{"compound": "Cu6TiGeS8", "space_group": "F-43m", "method": "r²SCAN", "⟨V_Bader⟩(Cu) [Å³]": 13.2, "⟨V_Bader⟩(Ti) [Å³]": 10.4, "⟨V_Bader⟩(Ge) [Å³]": 13.6, "⟨V_Bader⟩(S) [Å³]": 23.4}
{"compound": "CdInF5", "space_group": "C2/c, no. 15", "method": "r²SCAN", "⟨V_Bader⟩(Cd) [Å³]": 14.5, "⟨V_Bader⟩(In) [Å³]": 11.3, "⟨V_Bader⟩(F) [Å³]": 16.4}
{"compound": "Ti7In3", "space_group": "C2/m, no. 12", "method": "r²SCAN", "⟨V_Bader⟩(Ti) [Å³]": 15.1, "⟨V_Bader⟩(In) [Å³]": 26.4}
{"compound": "ZrCuSi2", "space_group": "P4/nmm, no. 129", "method": "r²SCAN", "⟨V_Bader⟩(Zr) [Å³]": 13.8, "⟨V_Bader⟩(Cu) [Å³]": 12.4, "⟨V_Bader⟩(Si) [Å³]": 17.8}
{"compound": "CaSc2Au4In", "space_group": "R-3m", "method": "r²SCAN", "⟨V_Bader⟩(Ca) [Å³]": 12.4, "⟨V_Bader⟩(Sc) [Å³]": 11.5, "⟨V_Bader⟩(Au) [Å³]": 27.0, "⟨V_Bader⟩(In) [Å³]": 18.2}
{"compound": "Ba2Au4Sn3Bi", "space_group": "P-4m2, no. 115", "method": "r²SCAN", "⟨V_Bader⟩(Ba) [Å³]": 27.5, "⟨V_Bader⟩(Au) [Å³]": 28.2, "⟨V_Bader⟩(Sn) [Å³]": 24.7, "⟨V_Bader⟩(Bi) [Å³]": 28.7}
{"compound": "cesium scandium molybdate (CsScMo2O8)", "space_group": "P-3m1, no. 164", "method": "r²SCAN", "⟨V_Bader⟩(Cs) [Å³]": 35.9, "⟨V_Bader⟩(Sc) [Å³]": 8.4, "⟨V_Bader⟩(Mo) [Å³]": 11.6, "⟨V_Bader⟩(O) [Å³]": 18.9}
{"compound": "MgTi2CoIr2Al2", "space_group": "P-4m2, no. 115", "method": "r²SCAN", "⟨V_Bader⟩(Mg) [Å³]": 5.2, "⟨V_Bader⟩(Ti) [Å³]": 9.7, "⟨V_Bader⟩(Co) [Å³]": 14.3, "⟨V_Bader⟩(Ir) [Å³]": 30.6, "⟨V_Bader⟩(Al) [Å³]": 7.1}
{"compound": "Ag5Zn4Ga", "space_group": "P4/mmm", "method": "r²SCAN", "⟨V_Bader⟩(Ag) [Å³]": 17.9, "⟨V_Bader⟩(Zn) [Å³]": 13.1, "⟨V_Bader⟩(Ga) [Å³]": 15.8}
{"compound": "Nb3Mn", "space_group": "Fm-3m, no. 225", "method": "r²SCAN", "⟨V_Bader⟩(Nb) [Å³]": 17.3, "⟨V_Bader⟩(Mn) [Å³]": 15.1}
{"compound": "TaNi2B2", "space_group": "Cmc2_1, no. 36", "method": "r²SCAN", "⟨V_Bader⟩(Ta) [Å³]": 11.9, "⟨V_Bader⟩(Ni) [Å³]": 10.0, "⟨V_Bader⟩(B) [Å³]": 8.2}
{"compound": "Ba2PdPt4Ga3", "space_group": "P-4m2", "method": "r²SCAN", "⟨V_Bader⟩(Ba) [Å³]": 23.5, "⟨V_Bader⟩(Pd) [Å³]": 19.4, "⟨V_Bader⟩(Pt) [Å³]": 24.6, "⟨V_Bader⟩(Ga) [Å³]": 14.7}
{"compound": "RbK2Br3", "space_group": "Immm, no. 71", "method": "r2SCAN+rVV10", "⟨V_Bader⟩(Rb) [Å³]": 28.7, "⟨V_Bader⟩(K) [Å³]": 22.4, "⟨V_Bader⟩(Br) [Å³]": 48.5}
{"compound": "Th2N2Se", "space_group": "P-3m1, no. 164", "method": "r²SCAN", "⟨V_Bader⟩(Th) [Å³]": 20.0, "⟨V_Bader⟩(N) [Å³]": 15.6, "⟨V_Bader⟩(Se) [Å³]": 30.6}
{"compound": "MgTaMn4", "space_group": "F-43m, no. 216", "method": "r²SCAN", "⟨V_Bader⟩(Mg) [Å³]": 5.4, "⟨V_Bader⟩(Ta) [Å³]": 19.2, "⟨V_Bader⟩(Mn) [Å³]": 15.2}
{"compound": "BaTiNb2O8", "space_group": "C2/m, no. 12", "method": "r²SCAN", "⟨V_Bader⟩(Ba) [Å³]": 26.0, "⟨V_Bader⟩(Ti) [Å³]": 6.8, "⟨V_Bader⟩(Nb) [Å³]": 11.8, "⟨V_Bader⟩(O) [Å³]": 17.4}
{"compound": "CaWB4", "space_group": "P6/mmm", "method": "r²SCAN", "⟨V_Bader⟩(Ca) [Å³]": 11.7, "⟨V_Bader⟩(W) [Å³]": 12.1, "⟨V_Bader⟩(B) [Å³]": 9.0}
{"compound": "Ba2PdPtAu6", "space_group": "C2/m, no. 12", "method": "r²SCAN", "⟨V_Bader⟩(Ba) [Å³]": 26.8, "⟨V_Bader⟩(Pd) [Å³]": 21.4, "⟨V_Bader⟩(Pt) [Å³]": 24.0, "⟨V_Bader⟩(Au) [Å³]": 24.2}
{"compound": "AuAlTe", "space_group": "C2/m, no. 12", "method": "r2SCAN+rVV10", "⟨V_Bader⟩(Au) [Å³]": 31.0, "⟨V_Bader⟩(Al) [Å³]": 6.9, "⟨V_Bader⟩(Te) [Å³]": 35.0}
{"compound": "LaPd6Au6", "space_group": "Immm, no. 71", "method": "r²SCAN", "⟨V_Bader⟩(La) [Å³]": 20.2, "⟨V_Bader⟩(Pd) [Å³]": 15.7, "⟨V_Bader⟩(Au) [Å³]": 19.6}
{"compound": "RbK5Te3", "space_group": "C2/c, no. 15", "method": "r2SCAN+rVV10", "⟨V_Bader⟩(Rb) [Å³]": 32.4, "⟨V_Bader⟩(K) [Å³]": 25.8, "⟨V_Bader⟩(Te) [Å³]": 71.4}
{"compound": "SrCuMnS3", "space_group": "P2_1/m, no. 11", "method": "r²SCAN", "⟨V_Bader⟩(Sr) [Å³]": 18.1, "⟨V_Bader⟩(Cu) [Å³]": 11.8, "⟨V_Bader⟩(Mn) [Å³]": 10.8, "⟨V_Bader⟩(S) [Å³]": 24.9}
{"compound": "Fr2LaInCl6", "space_group": "Fm-3m, no. 225", "method": "r2SCAN+rVV10", "⟨V_Bader⟩(Fr) [Å³]": 49.5, "⟨V_Bader⟩(La) [Å³]": 20.2, "⟨V_Bader⟩(In) [Å³]": 27.4, "⟨V_Bader⟩(Cl) [Å³]": 37.9}
{"compound": "Sc5TiAu6", "space_group": "Immm, no. 71", "method": "r²SCAN", "⟨V_Bader⟩(Sc) [Å³]": 10.8, "⟨V_Bader⟩(Ti) [Å³]": 13.6, "⟨V_Bader⟩(Au) [Å³]": 26.9}